HSE06 on r2SCAN geometries gives a Zn atom (neighbours O at 1.91, 1.93, 2.07 and 2.08 Å; nearest metal Ga at 2.81 Å; 3.98 Å from the defect) at interstitial H (charge 0; as H on metal; nearest metals Zn at 1.7 Å, In at 2.4 Å, Zn at 2.7 Å, Zn at 3.0 Å and Zn at 3.8 Å) in low-density amorphous InGaZnO4 (5.53 g/cm³) (remark: a learned potential made the glass; the structure isn't a minimum in HSE06; the isotropic part lacks core polarization; this form is never the stable one in HSE06) an isotropic ⁶⁷Zn hyperfine coupling constant of 7.3 MHz, a ⁶⁷Zn hyperfine principal value (smallest in magnitude) of 6.0 MHz, an intermediate-magnitude principal value of the ⁶⁷Zn hyperfine tensor of 6.8 MHz and a principal ⁶⁷Zn hyperfine coupling constant of largest magnitude of 9.1 MHz.